Simulation summary

Sr₂ZnAl (space group No. 38) by r²SCAN → net spin moment 0.0 μ_B/atom
Y6OsO12 (space group R-3) by r²SCAN (remark: the magnetic order is undecided) → net spin moment 0.1 μ_B/atom
ScNbN2 (space group P63/mmc) by r²SCAN → net spin moment 0.0 μ_B/atom
NdRe₂Ge₂ (space group No. 12) by r²SCAN (remark: 4f moments left out) → net spin moment 0.0 μ_B/atom
PbTi₂O₆ (space group No. 12) by r2SCANh → net spin moment 0.0 μ_B/atom
RhAs₂ (space group No. 2) by r2SCAN+D4 → net spin moment 0.0 μ_B/atom
BiCu₃Co₄O₁₂ (space group No. 204) by r2SCAN+U+rVV10 → net spin moment 0.0 μ_B/atom
Sn₆Te₅ (space group No. 12) by r2SCAN+rVV10 → net spin moment 0.0 μ_B/atom
GaTe (space group R3m) by HSE06+D3 → net spin moment 0.0 μ_B/atom
ZrSn₂O₆ (space group No. 162) by r²SCAN → net spin moment 0.0 μ_B/atom
Ca2NbO4 (space group Pbam) by r²SCAN → net spin moment 0.0 μ_B/atom
Nb5W3 (space group Im-3m) by r²SCAN → net spin moment 0.0 μ_B/atom
Nd₅CoTe₂ (space group No. 55) by r²SCAN (remark: 4f moments left out) → net spin moment 0.0 μ_B/atom
CuAuTe₃ (space group No. 15) by r²SCAN → net spin moment 0.0 μ_B/atom
Sr₂W₂N₅ (space group No. 12) by r²SCAN → net spin moment 0.0 μ_B/atom
Ca₄Ta₂O₉ (space group No. 165) by r²SCAN → net spin moment 0.0 μ_B/atom
CdMoTeO₆ (space group No. 113) by r2SCAN+D4 → net spin moment 0.0 μ_B/atom
Li₄UO₅ (space group No. 87) by r2SCAN+U → net spin moment 0.0 μ_B/atom
Cu2GaAlSe4 (space group I-4) by r²SCAN → net spin moment 0.0 μ_B/atom
Lu2MnS4 (space group Fd-3m) by r²SCAN → net spin moment 0.0 μ_B/atom
Cu₂ZnO₄ (space group No. 141) by r²SCAN → net spin moment 0.0 μ_B/atom
TaNi₂Te₂ (space group No. 62) by r2SCAN+rVV10 → net spin moment 0.0 μ_B/atom
In₄GeSb₂Te (space group No. 121) by r2SCAN+rVV10 → net spin moment 0.0 μ_B/atom
orthorhombic HoFeO₃ by r²SCAN (remark: 4f moments left out) → net spin moment 0.0 μ_B/atom [observed: saturation moment per atom 0.0082 μB (orthoferrite, in a saturating field, weak ferromagnetic moment of canted antiferromagnet)]
RbTlO₂ (space group No. 166) by r²SCAN → net spin moment 0.0 μ_B/atom
Ca₃Ga₃Sn₂O₁₂ (space group No. 230) by r²SCAN (remark: the magnetic order is undecided) → net spin moment 0.1 μ_B/atom
monoclinic Cr₃Te₄ by r²SCAN → net spin moment 1.4 μ_B/atom [observed: saturation moment per atom 0.857 μB (approximate, printed per Cr atom)]
CaZn₂N₂ (space group No. 164) by HSE06 → net spin moment 0.0 μ_B/atom
Pd₈In₂As (space group No. 123) by r²SCAN → net spin moment 0.0 μ_B/atom
Bi₄GeSe₄ (space group No. 164) by r2SCAN+D4 → net spin moment 0.0 μ_B/atom
Hf₄TiC₅ (space group No. 87) by r²SCAN → net spin moment 0.0 μ_B/atom
LiSc4Se5S (space group C2/m) by r²SCAN → net spin moment 0.0 μ_B/atom